r2SCAN run on VPa₃Ba₄O₁₂ (space group Im-3m) finished: magnetisation = 0.14 T, spin polarisation at Fermi level = 100 %
r2SCAN+rVV10 run on NpCu₂Cl₆ (space group P2₁/c) finished: magnetisation = 0.16 T
r2SCAN+rVV10 run on MnCeBa₃S₆ (space group R-3c) finished: magnetisation = 0.20 T
r2SCAN run on Sc9MgZr2 (space group P4/mmm) finished: magnetisation = 0.071 T, spin polarisation at Fermi level = 26 %
r2SCAN+rVV10 run on Cr₂Se₂BrCl (space group Pmm2) finished: magnetisation = 0.52 T
r2SCAN+U run on CsFe₃Se₂O₆F₆ (space group P-3m1) finished: magnetisation = 0.21 T
r2SCAN run on FeMn₂V (space group F-43m) finished: magnetisation = 1.53 T, spin polarisation at Fermi level = -45 %
r2SCAN run on AgLaAs (space group P6₃/mmc) finished: magnetisation = 0.054 T, spin polarisation at Fermi level = -26 %
r2SCAN run on AuY₄N₃ (space group P6₃/mmc) finished: magnetisation = 0.098 T, spin polarisation at Fermi level = 4 %
r2SCAN run on Fe₃CrNb₂ (space group P6₃/mmc) finished: magnetisation = 0.12 T, spin polarisation at Fermi level = 32 %
r2SCAN run on CoLa₆Ge₂S₁₄ (space group P3) finished: magnetisation = 0.064 T
r2SCAN+U run on NpIn₂LiBr₆ (space group P2₁/c) finished: magnetisation = 0.14 T